DFT-LDA predicts that a (101)-oriented surface of Br2Cl4PdTl2 (space group I4/mmm) (11.3 Å slab) has an ionization energy of 6.91 eV.
DFT (PBEsol) predicts that a (11-20)-oriented surface of InPSZn (space group R3m) (12.0 Å slab) has an ionization energy of 5.49 eV.
r2SCAN meta-GGA gives a (001)-oriented surface of cadmium mercury telluride CdHgTe2 (space group Pnma) (18.0 Å slab) an ionization energy of 5.10 eV.
DFT-LDA predicts that a (101)-oriented surface of lithium oxide Li2O (space group P42/mnm) (12.4 Å slab) has an ionization energy of 4.29 eV.
DFT (PBEsol) gives a (010)-oriented surface of HNSr (space group Pnma) (7.8 Å slab) an ionization energy of 3.10 eV.
vdW-DF-cx predicts that a (11-20)-oriented surface of Cd2S2Te3Zn3 (space group R3m) (8.4 Å slab) has an ionization energy of 5.43 eV.
HSE06 hybrid DFT gives a (100)-oriented surface of cesium lithium iodide CsLiI2 (space group Immm) (11.7 Å slab) an ionization energy of 6.20 eV.
WC gives a (100)-oriented surface of indium gallium phosphide In3Ga2P5 (space group Imm2) (8.0 Å slab) an ionization energy of 5.28 eV.